Computed values

crystal; system; theory; remark; result
SiO2(101) (α-cristobalite, 4.9 single silanols/nm²); band of the umbrella of CH3 bonded to Hf (one mode per cell) at the reacting site after the step O-H* + HfCp2Me2 → O-Hf(C5H5)2Me* + CH4, cell covering 1.6 square nanometres; rev-vdW-DF2; "not checked against measurements; the product may have lower forms"; IR intensity per cell from the dynamic dipole normal to the surface 0.0 km/mol
2×1-reconstructed (100) face of silicon with each row consisting of identically oriented NH2–Si–Si–H dimers; band of the twist of NH2 bonded to Hf and Si (one mode per cell) at the reacting site after the step N-H* + HfCl4 → N-HfCl3* + HCl, cell covering 1.2 square nanometres; GGA-PBEsol; "not checked against measurements; the product may have lower forms"; IR intensity per cell from the dynamic dipole normal to the surface 0.1 km/mol
α-Al2O3(0001) (hydroxylated, bridging OH: 15.3 nm⁻²); "band of the symmetric N-C stretch of CH3 bonded to N (mixed with the bend of OH bonded to two Al; rock of CH3 bonded to N; one mode per cell) at the reacting site after the step O-H* + SiMe2(NMe2)2 → O-SiMe2(NMe2)* + HNMe2, cell covering 1.4 square nanometres"; GGA-PBEsol; "not checked against measurements; the product may have lower forms; rough, from few k-points"; total in-plane IR intensity per cell (both components added) 38 km/mol
β-Si3N4(0001) with 6.0 NH2 and 6.0 NH per nm²; "band of the Si-N stretch of NH2 bonded to Si (mixed with the motion of the slab's own bonds; the lower in wavenumber of 2 such; one mode per cell) at the reacting site after the step Ru(dmbd)(CO)3 → Ru(dmbd)(CO)2* + CO (dmbd = 2,3-dimethylbutadiene), 1.5 nm² cell"; rev-vdW-DF2; "not checked against measurements; the product may have lower forms"; IR intensity per cell from the dynamic dipole normal to the surface 17 km/mol
amorphous HfO2 with 6.7 OH/nm²; band of the torsion of OH bonded to Hf (one mode per cell) at the reacting site before the step O-H* + MoO2Cl2 → O-MoO2Cl* + HCl, cell covering 1.2 square nanometres; r²SCAN+rVV10; "not checked against measurements; one small patch, and a learned potential made the glass"; IR intensity per cell from the dynamic dipole normal to the surface 28 km/mol
adsorbate-free Ru(0001); "band of the antisymmetric C-H stretch of CH3 bonded to N (the 3rd highest in wavenumber of 3 such; one mode per cell) at the reacting site after the step Ta(NMe2)5 → Ta(NMe2)4* + NMe2*, cell covering 1.0 square nanometres"; rev-vdW-DF2; "not checked against measurements; the product may have lower forms"; IR intensity per cell from the dynamic dipole normal to the surface 1.8 km/mol